Computed values

Task: estimate the PBEsol result for tetragonal ordered Mg0.5Zn0.5O (space group P4/nmm, tetragonal) ((4,4) superlattice).
Answer: volume 9.6 Å³ per atom

When unstrained WS2 (3R, R3m) is measured, the optical gap is 2.07 eV.
Q: What does GFN1-xTB (tight binding) give for 3R-WS2 (space group R3m) (+1% uniaxial strain along [11-20], other dimensions held) (remark: doubtful: it relaxed to a cell whose proportions differ from the given one's by over 8%)?
A: The computed band gap is 1.71 eV.

Task: estimate the PBEsol result for orthorhombic Ba4Pd4TeSe3 (space group Imm2, orthorhombic).
Answer: highest zone-centre vibration of the computed cell 181.5 cm⁻¹ and energy of mixing from BaPdTe and BaPdSe in the P63/mmc structure 7.623 meV/atom

Task: estimate the HSE06 result for orthorhombic K2AgI2Br (space group Immm, orthorhombic).
Answer: computed band gap 3.38 eV

Task: estimate the HSE06 result for monoclinic Mg2SnPbS2Se2 (space group Cm, monoclinic) (under uniaxial strain of +1% in the [001] direction).
Answer: computed band gap 1.55 eV

Task: estimate the PBEsol result for rhombohedral CuSiBiS (space group R3m, rhombohedral).
Answer: elastic constant C44 16.46 GPa, Poisson's ratio (Hill average) 0.307, longitudinal speed of sound in a polycrystal 3.925 km/s, transverse speed of sound in a polycrystal 2.072 km/s and elastic Debye temperature 244.2 K

Task: estimate the TM result for trigonal FrAg3S2 (space group P-3m1, trigonal) (remark: doubtful: it relaxed to a cell whose proportions differ from the given one's by over 8%).
Answer: energy of formation -0.37 eV per atom

Task: estimate the r2SCAN result for trigonal ZrHfAlC (space group P-3m1, trigonal).
Answer: density of states within about 0.2 eV of the Fermi level 0.301 states/eV per atom